Calculated properties

Formula, Case, Functional, Remark, Result
normal spinel magnesium aluminum oxide, Bi on the Al site, r²SCAN, -, unpaired-spin count for q = +2 0.0; unpaired-spin count for q = +1 1; unpaired-spin count for q = 0 0.0; unpaired-spin count for q = -1 1; unpaired-spin count for q = -2 0.0; unpaired-spin count for q = -3 1
TaNI₃* + H* → TaNI₂* + HI* on the N-terminated ε-TaN(101̄1) surface, -, harmonic transition-state theory on RPBE//rev-vdW-DF2, "the barrier may be too low, as DFT didn't follow the whole path; the saddle is mainly another motion than the bond's breaking", "log10 of the forward rate constant in s⁻¹ at 200 °C, per site at unit coverages -13.0; log10 of the forward rate constant in s⁻¹ at 300 °C, per site at unit coverages -8.3; log10 of the forward rate constant in s⁻¹ at 400 °C, per site at unit coverages -5.0"